First-principles data

Within r2SCAN+rVV10, Bi5YLa4 (I4/m) is found to have a theoretical bandgap energy of 0.00 eV.

Within GW (G₀W₀@r2SCAN), RhGaSr3O6 (R-3c) is found to have a theoretical bandgap energy of 3.90 eV.

Within HSE06, RbCl2F7 (P-1) is found to have a theoretical bandgap energy of 4.84 eV.

Th2BeBaN4 (Cmcm) was studied in r²SCAN, where its theoretical bandgap energy equals 1.19 eV.

Within HSE06, C22H34Cu2I2O4S4 (C2/m) is found to have a theoretical bandgap energy of 3.59 eV.

C13H18N2O7 (P1) was studied in HSE06, where its theoretical bandgap energy equals 4.94 eV.

Within HSE06, Al5Y3S12 (Ia-3d) is found to have a theoretical bandgap energy of 3.08 eV.

Within HSE06, TiSbO3Cl (C2/m) is found to have a theoretical bandgap energy of 2.75 eV.